{"compound": "AlN(0001), with three F for every four top Al atoms", "system": "surface Al atom (bonded to 3 N; 2.0 Å below the adsorbate-free surface's top heavy atom) beside reacted ZnEt2 (split into C2H5Zn (on F) and C2H5 (on Al)), coverage 1.00 per nm²", "method": "HSE06 ΔSCF on r2SCAN+rVV10 geometries", "remark": "its lab check passed, but had no case like this; the slab has an unscreened polarization field; the slab's own field lowers the top's lines by roughly 0.55 eV against the substrate's; its calibration, in a metal, may not carry over; other products may be lower; less sure, as electrons probably drifted into a level that the hole pulls down", "core-level Al 2p3/2 binding energy (from the vacuum level of the adsorbate-free surface, calibrated to one measured line) [eV]": 80.91}